{"compound": "(0001)-oriented α-quartz SiO₂ with 2 F in place of each of 0.7 O atoms per nm² of its originally bare, siloxane-bridged surface", "system": "surface area of 1.44 nm² per cell", "method": "r2SCAN+rVV10", "valence-band maximum (VBM) of the upper half-slab on the absolute vacuum scale [eV]": -9.00, "LUMO level of the upper half of the slab relative to vacuum [eV]": -1.62}
{"compound": "Si", "system": "nitrogen–vacancy pair (Va_Si–N_Si), charge 0, spin 1/2, about Cs symmetry, nucleus: Si with 4 Si at 2.36 Å, 5.92 Å from the atom with the most spin, mean of 2 alike", "method": "PBEsol on HSE06 geometries", "∫(ρ↑ − ρ↓) dV over the atom's Voronoi cell [electrons]": 0.017}
{"compound": "Ru(PhEt)(chd) adsorbed on Ru(0001)", "system": "PhEt: ethylbenzene, chd: 1,3-cyclohexadiene", "method": "rev-vdW-DF2", "remark": "this method missed its lab check", "adsorption energy E_ads (negative = bound) [eV]": -1.94, "formation energy, ΔE_form, using solid Ru, CH₄ gas and H₂ gas as references [eV]": 12.90}
{"compound": "the reaction AlH(CH3)2* + CuCl* → AlH(CH3)2Cl* + Cu* on Al-terminated θ-CuAl2(001)", "method": "rev-vdW-DF2", "remark": "this method puts whole depositions too far uphill; an adsorbate has partly split; the surface itself rearranges", "ΔE_rxn (species adsorbed separately) [eV]": -0.09}
{"compound": "4H-SiC", "system": "antimony incorporated on the carbon sublattice (Sb_C), 4H structure, h site of the C sublattice, defect charge +1, 1 × 10^20 defects per cm³, scattering by free carriers omitted", "method": "HSE06 (partly with r2SCAN force constants) + T-matrix and Boltzmann transport", "remark": "the same calculation in r2SCAN missed its lab check on dopants that give free carriers; the defect's scattering is probably a little low; from a small supercell, whose images affect the defect strongly", "in-plane (⊥ c) lattice thermal conductivity at 300 K [W/mK]": 157, "lattice contribution to the thermal conductivity in the c direction at 300 K [W/mK]": 140}
{"compound": "a-InGaZnO₄ at a low density of 5.53 g/cm³", "system": "Ga atom (bonded to 5 O at 1.83 to 2.04 Å), no defects, quench #7", "method": "HSE06 on r2SCAN geometries", "remark": "such values missed their lab check; a learned potential made the glass", "nuclear quadrupole coupling constant C_Q of ⁷¹Ga [MHz]": 14.2}
{"compound": "saddle point for C migration into the Mo(110) surface", "system": "between the most stable adsorbed and absorbed (≤ 2.15 Å deep) states of C, at 1.8 atoms/nm²", "method": "rev-vdW-DF2", "wavenumber ν̃ of the lower of two localised C modes across the path in a static lattice [cm-1]": 518, "C local vibrational mode (LVM) frequency, higher of two normal to the migration path, host frozen [cm-1]": 634}
{"compound": "amorphous HfO₂ surface with an OH density of 6.7 nm⁻²", "system": "reaction O-[C4H12NSi]* + Hf(NMe2)4 → O-Hf(NMe2)3* + [C4H12NSi]NMe2 (Hf(NMe2)4 = tetrakis(dimethylamido)hafnium) at a full inhibitor layer of bis(dimethylamino)dimethylsilane (bound by SiMe2(NMe2)2 + H* → SiC4H12N* + C2H7N; 1.7 per nm²), cell footprint 1.19 nm², gas pressure set to 10 Pa", "method": "transition-state theory on ωB97M-V//r2SCAN+rVV10", "remark": "not checked against measurements; a higher saddle may lie on the way; an unconfirmed saddle; one patch of a glass that a learned potential made; other bonds change too; with estimated vibrations", "log10 of the site-normalised net rate (s⁻¹) at 150 °C, parallel reactions not considered": -17.8, "log10 of the site-normalised net rate (s⁻¹) at 250 °C, parallel reactions not considered": -15.9, "log10 of the site-normalised net rate (s⁻¹) at 350 °C, parallel reactions not considered": -14.5}
{"compound": "the reaction ZnI* + H* → Zn* + HI* on Cu(111)", "method": "RPBE//rev-vdW-DF2", "remark": "this method puts whole depositions too far uphill", "ΔE_rxn (species adsorbed separately) [eV]": 1.71}
{"compound": "B2 NiAl", "system": "silver incorporated on the nickel sublattice (Ag_Ni)", "method": "RPBE", "remark": "not checked against measurements", "elastic dipole P, with Pij = P δij (positive for expansion of the host) [eV]": 8.1}
{"compound": "thermally activated ALD of Ir on the (211) face of iridium by dosing bis(ethene)(cyclopentadienyl)iridium, then O₂ and finally H₂ in each cycle", "system": "doses: 10 Pa for 2 s then 100 Pa for 10 s then 100 Pa for 10 s, with 5 s purges", "method": "a mean-field microkinetic model on optB88-vdW//rev-vdW-DF2 (worse than guessing on published processes)", "remark": "this model missed its lab check; every site acts as a step edge in the model; the precursor already loosens a ligand as it lands; the model has no sink for the precursor's carbon, so any that stays limits growth; self-limited growth; the outcome rests on a by-product's vapour pressure, which is very unsure", "net per-cycle Ir growth at 400 °C [atoms/nm²]": 0.98}
{"compound": "NH₂/NH-terminated β-Si₃N₄(0001) with 6.0 NH₂ nm⁻² and 6.0 NH nm⁻²", "system": "N atom (in C4H12NSi; bonded to H, C and Si; accepting an H bond from N) of the adsorbed product of the step N-H* + SiH2(NHtBu)2 → N-SiH2(NHtBu)* + tBuNH2, coverage 0.67 × 10¹⁴ cm⁻²", "method": "r2SCAN ΔSCF on r2SCAN+rVV10 geometries", "remark": "not checked against measurements; the product may have lower forms", "core-level N 1s binding-energy shift (relative to N bonded to H, C and Si in gaseous SiH2(NHtBu)2) [eV]": -1.12, "initial-state part of the N 1s shift (relative to N bonded to H, C and Si in gaseous SiH2(NHtBu)2) [eV]": -0.19, "final-state (screening) part of the N 1s shift (relative to N bonded to H, C and Si in gaseous SiH2(NHtBu)2) [eV]": -0.93}
{"compound": "YAl₃N₄", "space_group": "Cm, #8", "system": "boron interstitial (Bᵢ), ordered alloy", "method": "r2SCAN meta-GGA", "remark": "the spin is unsure; a lower state may be missing; the guest may have taken a host atom's site", "number of unpaired spins in charge state +3": 0.0}
{"compound": "clean Si0.75Ge0.25(001)-2×1", "system": "band of the scissor of SiH2 bonded to Si (mixed with the scissor of SiH2 bonded to two Si; one mode per cell) at the reacting site after the step Si2H6(g) → Si2H5* + H* (at the two atoms of one dimer (bare Si and bare Si)), in-plane cell area of 2.4 nm²", "method": "GGA-PBEsol", "remark": "not checked against measurements; the product may have lower forms", "infrared band strength per cell for out-of-plane polarisation [km/mol]": 1.8}
{"compound": "β-Ga2O3", "space_group": "C2/m", "system": "Pd on Ga's site, in its lowest form at each charge", "method": "r2SCAN meta-GGA", "remark": "the supercell may bias an open shell's anisotropy; not checked against measurements", "lowest principal value of the defect elastic dipole, q = -1, Fermi energy at the valence-band maximum (expansion positive) [eV]": 8.7, "second-largest principal value of the elastic dipole tensor Pij at q = -1 with the Fermi level at the valence band edge (positive sign for expansion) [eV]": 10.4, "maximum eigenvalue of the elastic dipole tensor Pij for q = -1 and EF = E_VBM (positive = expansive) [eV]": 11.9}
{"compound": "Sb adatom on freestanding h-BN monolayer with a one-ring, six-atom pore, 6 rim atoms each bonded to one H", "method": "r2SCAN+rVV10", "remark": "this method missed its lab check", "penetration transition-state energy vs. free atom [eV]": 1.69, "energy relative to bulk Sb at the transition state for passing through [eV]": 4.48, "ΔETS for passing through the sheet (ref. adatom on pristine sheet) [eV]": 1.85}
{"compound": "the reaction CH3O* → HCHO* + H* on Si-terminated tetragonal WSi2(112)", "method": "r2SCAN+rVV10//rev-vdW-DF2", "remark": "not checked against measurements", "ΔE_rxn (species adsorbed separately) [eV]": 0.24}
{"compound": "C_Si near the 4H-SiC(11̄00)/SiO₂ interface", "system": "at a depth of 2.0 Å in the 4H-SiC from interface 1, site bound to 4 C", "method": "TASK", "remark": "one site in one model; one charge is only metastable; the same calculation in HSE06 missed its lab check", "Et − Ev (-1/-2), 4H-SiC [eV]": 3.25}
{"compound": "Al(001)/wz-Al₀.₆₇Sc₀.₃₃N(0001)/Al(001) heterostructure under short-circuit conditions", "system": "sharp-interface monodomain model, 8 cation planes, ordered supercell with zigzag minority-cation chains, Al (fcc, Fm-3m) strained to the film's in-plane cell", "method": "PBEsol on r2SCAN+rVV10 geometries", "remark": "the same calculation in r2SCAN+rVV10 missed its lab check; an electrode reconstructed; includes any change in the interface's bonding", "switching-induced shift of the electron injection barrier (P away from minus toward the electrode) [eV]": -0.55}
{"compound": "elementary step SiBr₄* + * → SiBr₃* + Br* on C54-TiSi₂(111) with Si termination", "method": "rev-vdW-DF2", "transition-state Br–Si bond length for the bond being broken [Å]": 2.46, "abs(ν_imag) at the TS, rigid slab [cm-1]": 60, "q_ads(TS), net Bader charge [e]": -0.34, "change in forward activation energy on including zero-point energy [eV]": -0.02}
{"compound": "bare W(110)", "system": "reaction [C4H10O3P]H* + MoO2Cl2 → [C4H10O3P]MoOCl2(OH)* at a full inhibitor layer of butylphosphonic acid (bound by BuPO3H2 → PC4H10O3* + ½ H2; 5.4 per nm²), 1.48 nm² cell", "method": "rev-vdW-DF2//r2SCAN+rVV10", "remark": "not checked against measurements", "transition-state level, with the zero of energy at the separated reactants [eV]": 0.03, "reaction energy from the separated reactants to the adsorbed products [eV]": -0.18}
{"compound": "reaction SiClCH₃* → CH₃* + SiCl* on Si-terminated MnP-type RhSi(011) (axes b < a < c)", "method": "optB88-vdW//rev-vdW-DF2", "remark": "not checked against measurements", "ΔE_rxn (species adsorbed separately) [eV]": 0.11}
{"compound": "clean TiN (100) facet", "system": "tetrakis(dimethylamido)molybdenum adsorbed on a full inhibitor layer of butanethiol (bound by BuSH → C4H9S* + ½ H2; 5.6 per nm²), cell footprint 1.78 nm², gas pressure set to 10 Pa", "method": "transition-state theory on rev-vdW-DF2//r2SCAN+rVV10", "remark": "not checked against measurements; the reference layer relaxed to a lower form; with estimated vibrations", "common logarithm of the fraction of sites occupied by the intact molecule at equilibrium at 250 °C, disregarding reactions": -10.2}